{"formula": "In4Al2NSbAs4", "sg": "Pm", "xc": "hybrid DFT (HSE06)", "E_mix (ref. In4Al2NSb5 and In4Al2NAs5, both Pm) [meV atom⁻¹]": 22.88}
{"formula": "In4Al2NSb2As3", "sg": "Pm, No. 6", "xc": "mBEEF", "remark": "doubtful: it includes the strain energy of another functional's geometry", "E_mix (ref. In4Al2NSb5 and In4Al2NAs5, both Pm) [meV atom⁻¹]": 20.00}